1. m-hafnium oxide, N atom occupying an O lattice site (N_O): HSE06 magnetic moment (q = +4) 1 Bohr magnetons, magnetic moment (q = +2) 1 Bohr magnetons, magnetic moment (q = -1) 0 Bohr magnetons
2. rhombohedral lanthanum gallate, Si atom occupying a Ga lattice site (Si_Ga), at the chemical potential limit most favorable to the defect: r²SCAN with HSE06 band edges (remark: further charges may be stable) defect formation energy ΔH_D,q (q = +1, E_F = E_V) -2.30 eV
3. rhombohedral SrZrP2(10-14) surface (space group R-3m), P termination above SrZr: r²SCAN surface formation energy 0.62 J/m2
4. orthorhombic NdAuAl(101) surface (space group Pnma), Nd termination above NdAu: r²SCAN half the trace of the surface stress tensor (tensile positive) 0.8 N/m